{"compound": "CdZn3S4", "space_group": "P-43m", "system": "(110) surface, ending in S over 2 Zn, from the bulk band edges", "method": "HSE06", "ionization energy [eV]": 6.80}
{"compound": "(1 3 0)-oriented BaPbSi2O6 surface", "space_group": "Cmcm, #63", "system": "2 O (out of Si2O2) termination above O, 2 Si (out of Si2O2) and Pb, from the bulk band edges", "method": "HSE06", "ionization energy [eV]": 6.93}
{"compound": "La3FeAlS7 (lanthanum iron aluminum sulfide)", "space_group": "P63, #173", "system": "(10-10) surface plane, half a layer of Fe termination above S, from the bulk band edges", "method": "HSE06", "ionization energy [eV]": 5.64}
{"compound": "(1 1 0)-oriented monoclinic indium orthovanadate surface", "space_group": "C2/m, #12", "system": "O termination above O and In, from the bulk band edges", "method": "HSE06", "ionization energy [eV]": 7.83}